Q: What does optB88-vdW//r2SCAN+rVV10 give for the reaction Ru(tmm)(CO)3 → Ru(CO)3* + tmm* (Ru(tmm)(CO)3 = tricarbonyl(trimethylenemethane)ruthenium) on W(110) surface covered by half a monolayer of oxygen on triply coordinated sites in a (2×1) pattern (1.13 nm² cell) (remark: not checked against measurements)?
A: The ΔE, separated reactants → adsorbed products, annealed surface is -1.99 eV.

Q: What does rev-vdW-DF2//r2SCAN+rVV10 give for the reaction O-H* + Hf(NO3)4 → O-Hf(NO3)3* + HNO3 on wurtzite CoO(0001) with 5.7 bridging OH per nm² (a model of native cobalt oxide) (1.40 nm² cell) (remark: not checked against measurements; this method nearly closes the oxide's gap)?
A: The energy of the adsorbed products relative to the separated reactants is -1.29 eV, the reaction energy between isolated reactants and isolated products is -1.18 eV and the product desorption energy is 0.11 eV.

Q: What does optB88-vdW//r2SCAN+rVV10 give for an inhibitor layer of octylphosphonic acid (bound by OctPO3H2 → PC8H18O3* + ½ H2) on bare Ru(0001) (1.57 nm² cell) (remark: r2SCAN+rVV10 missed its lab check on layers' densities and losses)?
A: The coverage at saturation, defined by site exhaustion or by further molecules gaining over 2.0 eV less than the first is 5.7 molecules per nm².

Q: What does HSE06-D3(BJ)//r2SCAN+rVV10 give for the reaction [C6H5N]H* + Hf(NMe2)4 → [C6H5N]Hf(NMe2)3* + HNMe2 (Hf(NMe2)4 = tetrakis(dimethylamido)hafnium) at a full inhibitor layer of aniline (bound by aniline → C6H6N* + H*; 1.4 per nm²) on a-SiO2 in the dried state (surface concentration of free OH: 1.4/nm²) with Si sites that are strained and exposed (1.45 nm² cell) (remark: not checked against measurements; one patch of a glass that a learned potential made; the slab has a lower form)?
A: The energy of the adsorbed products relative to the separated reactants is -1.42 eV and the reaction energy between isolated reactants and isolated products is -0.68 eV.

Q: What does transition-state theory on optB88-vdW//r2SCAN+rVV10 give for the reaction O-H* + Hf(OtBu)4 → O-Hf(OtBu)3* + tBuOH (Hf(OtBu)4 = tetrakis(tert-butoxo)hafnium) at a full inhibitor layer of (dimethylamino)trimethylsilane (bound by SiMe3(NMe2) + H* → SiC3H9* + C2H7N; 2.5 per nm²) on amorphous HfO2 with 6.7 OH/nm² (1.19 nm² cell, gas at 10 Pa) (remark: not checked against measurements; a surface atom is drawn up, over an unknown barrier; an unconfirmed saddle; one patch of a glass that a learned potential made; the top may be a constrained point on the way into the layer; with estimated vibrations)?
A: The log10 of the reverse rate constant in s⁻¹ at 250 °C is 11.0 and the log10 of the reaction probability at 250 °C is -10.7.

Q: What does transition-state theory on rev-vdW-DF2//r2SCAN+rVV10 give for the reaction HfCl4 → HfCl3* + Cl* at a full inhibitor layer of FC6H4NH2 (bound by FC6H4NH2 → C6H5NF* + ½ H2; 5.4 per nm²), less one molecule per cell, on bare Cu(111) (1.48 nm² cell, gas at 10 Pa) (remark: not checked against measurements; the inhibitors move aside, over an unknown barrier; the top may be a constrained point on the way into the layer; with estimated vibrations)?
A: The log10 of the forward rate constant from the adsorbed state (s⁻¹) at 250 °C is 1.5.

Q: What does transition-state theory on optB88-vdW//r2SCAN+rVV10 give for GaCl3 adsorbed on a full inhibitor layer of butanethiol (bound by BuSH → C4H9S* + ½ H2; 5.6 per nm²), less one molecule per cell, on clean (100)-oriented TiN surface (1.78 nm² cell) (remark: not checked against measurements; the reference layer relaxed to a lower form; with estimated vibrations)?
A: The Arrhenius activation energy of molecular desorption at 250 °C is 0.48 eV, the log10[k_des,mol (s⁻¹)] at 150 °C is 10.4, the log10[k_des,mol (s⁻¹)] at 250 °C is 11.6 and the log10[k_des,mol (s⁻¹)] at 350 °C is 12.3.

Q: What does transition-state theory on r2SCAN+rVV10 give for H2O adsorbed on a full inhibitor layer of (dimethylamino)trimethylsilane (bound by SiMe3(NMe2) → SiC5H14N* + ½ H2; 2.0 per nm²) on bare Co(0001) (1.47 nm² cell, gas at 10 Pa) (remark: this method missed its lab check on layers' densities and losses)?
A: The log10 of the equilibrium fractional coverage by the intact molecule at 250 °C, ignoring reactions is -6.3.

Q: What does HSE06-D3(BJ)//r2SCAN+rVV10 give for tricarbonyl(trimethylenemethane)ruthenium adsorbed on a full inhibitor layer of (dimethylamino)trimethylsilane (bound by SiMe3(NMe2) + H* → SiC3H9* + C2H7N; 3.4 per nm²), less one molecule per cell, on Si(100)-(2×1), with one OH and one H on each dimer, and every OH on the same side of the row (1.18 nm² cell) (remark: not checked against measurements)?
A: The adsorption energy for molecular (undissociated) adsorption, negative if favourable is -0.79 eV.

Task: estimate the transition-state theory on optB88-vdW//r2SCAN+rVV10 result for the reaction AlCl3 → AlCl* + Cl* + Cl* (in which further bonds part too) on Mo (110), bare (1.12 nm² cell, gas at 10 Pa) (remark: r2SCAN+rVV10 missed its lab check on sticking probabilities; the saddle may be that of another motion; with estimated vibrations).
Answer: log10 of the forward rate constant from the adsorbed state (s⁻¹) at 250 °C 10.0

Task: estimate the transition-state theory on r2SCAN+rVV10 result for MoCl5 adsorbed on a full inhibitor layer of 3-hexyne (bound by hexyne + H* → C6H11*; 2.7 per nm²), less one molecule per cell, on native oxide of tungsten, modeled as amorphous WO3 with 4.1 OH per nm² (1.46 nm² cell, gas at 10 Pa) (remark: not checked against measurements; one patch of a glass that a learned potential made; with estimated vibrations).
Answer: log10 of the equilibrium fractional coverage by the intact molecule at 400 °C, ignoring reactions -7.7

Task: estimate the transition-state theory on rev-vdW-DF2//r2SCAN+rVV10 result for the reaction [C6H6N]* + GaCl3 → Cl* + [C6H6N]GaCl2 at a full inhibitor layer of aniline (bound by aniline + OH* → C6H6N* + H2O; 4.5 per nm²), less one molecule per cell, on amorphous Al2O3 with 7.2 OH/nm² (1.11 nm² cell, gas at 10 Pa) (remark: not checked against measurements; from a constrained structure, not a true saddle; one patch of a glass that a learned potential made; the slab has a lower form; with estimated vibrations).
Answer: log10 of the forward rate constant from the adsorbed state (s⁻¹) at 250 °C 4.8

Task: estimate the transition-state theory on r2SCAN+rVV10 result for the reaction Ru(dmbd)(CO)3 → Ru(dmbd)(CO)2* + CO (Ru(dmbd)(CO)3 = tricarbonyl(2,3-dimethylbutadiene)ruthenium) on Si0.5Ge0.5(100)-(2×1) slab with one H adsorbed on each atom of the surface dimers (1.22 nm² cell, gas at 10 Pa) (remark: this method missed its lab check on sticking probabilities; one random arrangement of the alloy; with estimated vibrations).
Answer: kB T² d ln k/dT for the reaction from the adsorbed state at 250 °C 1.61 eV, log10 of the first-order pre-exponential factor for reaction of the adsorbed species in s⁻¹ at 250 °C 13.7, log10 of the forward rate constant from the adsorbed state (s⁻¹) at 250 °C -1.8, log10 of the reverse rate constant in s⁻¹ at 250 °C 5.5 and log10 of the reaction probability at 250 °C -15.1